Calculated properties

The reaction C2H5S* → C2H5* + S* at a full inhibitor layer of diethyl sulfide (bound by Et2S → C2H5S* + C2H5*; 2.6 per nm²) on clean Mo(110) surface (1.54 nm² cell) was studied in transition-state theory on rev-vdW-DF2//r²SCAN+rVV10 (remark: r2SCAN+rVV10 missed its lab check on layers' densities and losses; other bonds change too; the products may lie far above their lowest places; the reference surface relaxed to a lower form), where its log10 of the reverse rate constant in s⁻¹ (250 °C) equals 5.0.